Fe3Pt2Ni3 (P4mm) by rev-vdW-DF2 => computed electronic band gap 0.00 eV
Zn2RuPt (P4/mmm), at 2 GPa by r²SCAN => D(E) averaged from about 0.2 eV below to about 0.2 eV above EF 0.802 states/eV per atom
trigonal Y2InGa3N6 (P31m) by HSE06@PBE => computed electronic band gap 2.09 eV
orthorhombic In3SbBi2 (Pmm2), biaxial ε∥ = +2%, (001) plane by LAK => computed electronic band gap 0.00 eV